DFT results

According to r2SCAN meta-GGA, Ba3Au4Ge2 (No. 12) has a Ba 5d contribution to N(E_F) in states per eV per Ba atom of 0.39, an Au 5d contribution to N(E_F) in states per eV per Au atom of 0.12, a Ge 4s contribution to N(E_F) in states per eV per Ge atom of 0.036 and a Ge 4p contribution to N(E_F) in states per eV per Ge atom of 1.22.
At the r2SCAN+rVV10 level, InBi4 (No. 12) shows an In 5s contribution to N(E_F) in states per eV per In atom of 0.11, an In 5p contribution to N(E_F) in states per eV per In atom of 0.31, a Bi 6s contribution to N(E_F) in states per eV per Bi atom of 0.044 and a Bi 6p contribution to N(E_F) in states per eV per Bi atom of 0.47.
At the r2SCAN meta-GGA level, La2GaAl3 (No. 69) shows a La 5d contribution to N(E_F) in states per eV per La atom of 0.95, a La 4f contribution to N(E_F) in states per eV per La atom of 0.057, a Ga 4s contribution to N(E_F) in states per eV per Ga atom of 0.010, a Ga 4p contribution to N(E_F) in states per eV per Ga atom of 0.21 and an Al 3p contribution to N(E_F) in states per eV per Al atom of 0.25.
At the r2SCAN meta-GGA level, LuCuIn (P-62m) shows a Lu 5d contribution to N(E_F) in states per eV per Lu atom of 0.49, a Lu 4f contribution to N(E_F) in states per eV per Lu atom of 0.001, a Cu 3d contribution to N(E_F) in states per eV per Cu atom of 0.058, an In 5s contribution to N(E_F) in states per eV per In atom of 0.020 and an In 5p contribution to N(E_F) in states per eV per In atom of 0.26.
According to r2SCAN meta-GGA, Hf4Ir3Cu (No. 139) has a Hf 5d contribution to N(E_F) in states per eV per Hf atom of 0.52, an Ir 5d contribution to N(E_F) in states per eV per Ir atom of 0.47 and a Cu 3d contribution to N(E_F) in states per eV per Cu atom of 0.043.
According to r2SCAN meta-GGA, Mg5Ga6 (No. 65) has a Ga 4s contribution to N(E_F) in states per eV per Ga atom of 0.028 and a Ga 4p contribution to N(E_F) in states per eV per Ga atom of 0.38.
At the r2SCAN meta-GGA level, Mg3AuZn (No. 74) shows an Au 5d contribution to N(E_F) in states per eV per Au atom of 0.033 and a Zn 3d contribution to N(E_F) in states per eV per Zn atom of 0.004.
According to r2SCAN meta-GGA, Sc4AuC3 (No. 194) has a Sc 3d contribution to N(E_F) in states per eV per Sc atom of 0.20, an Au 5d contribution to N(E_F) in states per eV per Au atom of 0.011 and a C 2p contribution to N(E_F) in states per eV per C atom of 0.51.
At the r2SCAN meta-GGA level, Sc6CS2 (P21/c) shows a Sc 3d contribution to N(E_F) in states per eV per Sc atom of 1.00, a C 2p contribution to N(E_F) in states per eV per C atom of 0.13 and a S 3p contribution to N(E_F) in states per eV per S atom of 0.052.
At the r2SCAN meta-GGA level, Co3InGe2 (No. 191) shows a Co 3d contribution to N(E_F) in states per eV per Co atom of 0.45, an In 5s contribution to N(E_F) in states per eV per In atom of 0.039, an In 5p contribution to N(E_F) in states per eV per In atom of 0.093, a Ge 4s contribution to N(E_F) in states per eV per Ge atom of 0.013 and a Ge 4p contribution to N(E_F) in states per eV per Ge atom of 0.19.
At the r2SCAN+rVV10 level, Ca2Mn2Si2C (No. 139) shows a Ca 3d contribution to N(E_F) in states per eV per Ca atom of 0.26, a Mn 3d contribution to N(E_F) in states per eV per Mn atom of 0.47, a Si 3p contribution to N(E_F) in states per eV per Si atom of 0.18 and a C 2p contribution to N(E_F) in states per eV per C atom of 0.17.
At the r2SCAN meta-GGA level, Sc6Zn2ON (No. 225) shows a Sc 3d contribution to N(E_F) in states per eV per Sc atom of 0.61, a Zn 3d contribution to N(E_F) in states per eV per Zn atom of 0.015, an O 2p contribution to N(E_F) in states per eV per O atom of 0.010 and a N 2p contribution to N(E_F) in states per eV per N atom of 0.012.
According to r2SCAN meta-GGA, CsCl-type LaTl (No. 221) has a La 5d contribution to N(E_F) in states per eV per La atom of 1.03, a La 4f contribution to N(E_F) in states per eV per La atom of 0.063, a Tl 6s contribution to N(E_F) in states per eV per Tl atom of 0.030 and a Tl 6p contribution to N(E_F) in states per eV per Tl atom of 0.28.
At the r2SCAN meta-GGA level, FePd3Au2 (No. 65) shows a Fe 3d contribution to N(E_F) in states per eV per Fe atom of 0.70, a Pd 4d contribution to N(E_F) in states per eV per Pd atom of 0.24 and an Au 5d contribution to N(E_F) in states per eV per Au atom of 0.12.
According to r2SCAN meta-GGA, Fe4Ir2GaSi (P-4m2) has a Fe 3d contribution to N(E_F) in states per eV per Fe atom of 0.60, an Ir 5d contribution to N(E_F) in states per eV per Ir atom of 0.47, a Ga 4s contribution to N(E_F) in states per eV per Ga atom of 0.020, a Ga 4p contribution to N(E_F) in states per eV per Ga atom of 0.17 and a Si 3p contribution to N(E_F) in states per eV per Si atom of 0.18.
At the r2SCAN+rVV10 level, Sc3Bi2Te (No. 70) shows a Sc 3d contribution to N(E_F) in states per eV per Sc atom of 0.68, a Bi 6s contribution to N(E_F) in states per eV per Bi atom of 0.003, a Bi 6p contribution to N(E_F) in states per eV per Bi atom of 0.072, a Te 5s contribution to N(E_F) in states per eV per Te atom of 0.003 and a Te 5p contribution to N(E_F) in states per eV per Te atom of 0.051.
At the r2SCAN meta-GGA level, RuSn2 (I4/mcm) shows a Ru 4d contribution to N(E_F) in states per eV per Ru atom of 0.99, a Sn 5s contribution to N(E_F) in states per eV per Sn atom of 0.059 and a Sn 5p contribution to N(E_F) in states per eV per Sn atom of 0.27.
According to r2SCAN meta-GGA, ScPd3Ga2 (No. 164) has a Sc 3d contribution to N(E_F) in states per eV per Sc atom of 0.57, a Pd 4d contribution to N(E_F) in states per eV per Pd atom of 0.22, a Ga 4s contribution to N(E_F) in states per eV per Ga atom of 0.063 and a Ga 4p contribution to N(E_F) in states per eV per Ga atom of 0.40.
At the r2SCAN+rVV10 level, Y4GaTe2S (P2/m) shows an Y 4d contribution to N(E_F) in states per eV per Y atom of 0.60, a Ga 4s contribution to N(E_F) in states per eV per Ga atom of 0.004, a Ga 4p contribution to N(E_F) in states per eV per Ga atom of 0.37, a Te 5s contribution to N(E_F) in states per eV per Te atom of 0.003, a Te 5p contribution to N(E_F) in states per eV per Te atom of 0.091 and a S 3p contribution to N(E_F) in states per eV per S atom of 0.039.
According to r2SCAN meta-GGA, La3Pd4Si4 (No. 71) has a La 5d contribution to N(E_F) in states per eV per La atom of 0.96, a La 4f contribution to N(E_F) in states per eV per La atom of 0.091, a Pd 4d contribution to N(E_F) in states per eV per Pd atom of 0.30 and a Si 3p contribution to N(E_F) in states per eV per Si atom of 0.61.
At the r2SCAN meta-GGA level, Zr4AlSnC2 (No. 187) shows a Zr 4d contribution to N(E_F) in states per eV per Zr atom of 0.47, an Al 3p contribution to N(E_F) in states per eV per Al atom of 0.18, a Sn 5s contribution to N(E_F) in states per eV per Sn atom of 0.019, a Sn 5p contribution to N(E_F) in states per eV per Sn atom of 0.20 and a C 2p contribution to N(E_F) in states per eV per C atom of 0.039.
According to r2SCAN meta-GGA, NbSb2 (niobium diantimonide) (No. 140) has a Nb 4d contribution to N(E_F) in states per eV per Nb atom of 1.16, a Sb 5s contribution to N(E_F) in states per eV per Sb atom of 0.049 and a Sb 5p contribution to N(E_F) in states per eV per Sb atom of 0.26.
At the r2SCAN meta-GGA level, MgIn2Al (No. 119) shows an In 5s contribution to N(E_F) in states per eV per In atom of 0.13, an In 5p contribution to N(E_F) in states per eV per In atom of 0.31 and an Al 3p contribution to N(E_F) in states per eV per Al atom of 0.31.
At the r2SCAN meta-GGA level, Ca2MgPd4Ga3 (No. 115) shows a Ca 3d contribution to N(E_F) in states per eV per Ca atom of 0.36, a Pd 4d contribution to N(E_F) in states per eV per Pd atom of 0.19, a Ga 4s contribution to N(E_F) in states per eV per Ga atom of 0.062 and a Ga 4p contribution to N(E_F) in states per eV per Ga atom of 0.58.